Calculations on a Zn atom (bonded to 4 O; 2.81 Å from the defect) at interstitial H (charge -1; as H on metal; nearest metals Ga at 1.6 Å, Zn at 2.4 Å, Zn at 2.4 Å, Zn at 2.8 Å and In at 3.0 Å) in amorphous InGaZnO4 of low density (5.24 g/cm³) with r2SCAN (remark: such values missed their lab check; a learned potential made the glass; usually not the lowest form at this charge) yield a C_Q (e²qQ/h) of ⁶⁷Zn of 23.2 MHz and an EFG asymmetry parameter η of 0.62.